{"compound": "GaAlPSb", "space_group": "No. 156", "method": "optB86b-vdW", "remark": "doubtful: the gap is so narrow that the bands may be inverted", "mean electron mass [m_e]": 0.20}
{"compound": "Mo4SeS7", "space_group": "No. 8", "system": "under biaxial strain of +2.25% in the (001) plane, other dimensions fixed", "method": "GFN1-xTB (tight binding)", "remark": "doubtful: it relaxed to a cell whose proportions differ from the given one's by over 8%", "mean electron mass [m_e]": 0.80}
{"compound": "Hf2GeO6", "space_group": "No. 164", "method": "optB88-vdW", "remark": "doubtful", "mean electron mass [m_e]": 0.88}
{"compound": "NaBiSn2O6", "space_group": "No. 99", "system": "at a pressure of 3 GPa", "method": "r2SCAN", "mean electron mass [m_e]": 0.31}
{"compound": "AlInN2", "space_group": "No. 8", "method": "PBEsol", "remark": "doubtful", "mean electron mass [m_e]": 0.19}
{"compound": "Pb2HfZrO6", "space_group": "No. 123", "method": "LDA", "remark": "doubtful", "mean electron mass [m_e]": 0.27}
{"compound": "AgAuReCl6", "space_group": "No. 146", "method": "PW91", "remark": "doubtful", "mean electron mass [m_e]": 1.06}
{"compound": "CdHgBr4", "system": "2D sheet, uniaxial strain εyy = +0.8%, y in-plane and ⊥ shortest lattice vector", "method": "PBE", "mean electron mass [m_e]": 0.48}
{"compound": "10H-SiC", "space_group": "P3m1", "system": "-1% uniaxial strain along [1-100]", "method": "GLLB-SC", "mean electron mass [m_e]": 0.48, "experimental value": "unstrained SiC (phase not stated): electron mass = 0.6 m_e"}
{"compound": "HgZn2S2Se", "space_group": "No. 156", "method": "TASK", "mean electron mass [m_e]": 0.16}
{"compound": "rhombohedral KNbO3", "system": "under biaxial strain of +0.8% in the (0001) plane", "method": "WC", "mean electron mass [m_e]": 1.11}
{"compound": "Cd2ZnF6", "space_group": "No. 71", "method": "LDA", "mean electron mass [m_e]": 0.36}